Calculations on a sheet of 2H-VS2 in P63/mmc (2 layers) with DFT-LDA yield an electronic DOS in a window of about ±0.2 eV centered on the Fermi energy of 0.919 states/eV per atom and a maximum local spin moment of 0.000 Bohr magnetons. Calculations on NbTaCS in Imm2, orthorhombic with DFT (PBEsol) yield an electronic DOS in a window of about ±0.2 eV centered on the Fermi energy of 0.163 states/eV per atom, an average electron speed at the Fermi level of 3.370 10⁵ m/s, a polycrystalline shear modulus in the Voigt-Reuss-Hill approximation of 169.8 GPa, a polycrystalline Young's modulus (Hill) of 415.6 GPa, a ν (Hill average) of 0.224 and a polycrystalline P-wave velocity of 6.898 km/s. Calculations on the (100) surface of Co2ZrSi2 in I4/mmm (3.7 Å film) with DFT (PBE) yield an electronic DOS in a window of about ±0.2 eV centered on the Fermi energy of 0.947 states/eV per atom. With WC, we obtain for copper(110) surface (7.5-Å-thick slab) an electronic DOS in a window of about ±0.2 eV centered on the Fermi energy of 0.324 states/eV per atom.